Computed values

With HISS, we obtain for a Se vacancy with added 2 F near the interface of amorphous HfO2 on monolayer WSe2 (1.6 Å from interface 1 in monolayer WSe$_2$) (remark: one site in one model; one charge is only metastable; the same calculation in HSE06 missed its lab check) a transition level above valence band of monolayer WSe2 (-2/-3) of 1.87 eV and a transition level above valence band of monolayer WSe2 (-3/-4) of 1.95 eV.